DFT results

Task: estimate the r2SCAN with spin–orbit coupling result for holes in Zn2GaPN4 [I-4].
Answer: maximum S²σ/τ at 300 K 18 ×10¹⁰ W/(m K² s), maximum S²σ/τ at 600 K 54 ×10¹⁰ W/(m K² s) and maximum S²σ/τ at 900 K 76 ×10¹⁰ W/(m K² s)